compound & space group & method & magnetisation [T] & spin polarisation at Fermi level [%] \\
\hline
monoclinic thallium aluminum bromide (TlAl₂Br₈) & C2/m, No. 12 & r2SCAN+rVV10 & 0.020 & 15 \\
orthorhombic La-Zn-Ga compound La₆Zn₂Ga & Fmmm, No. 69 & r²SCAN & 0.13 & 16 \\